Computed values

Crystal & Symmetry & Theory & net magnetic moment μ [μB/atom] \\
\hline
SrMgBi2 & I4/mmm & r²SCAN+rVV10 & 0.00 \\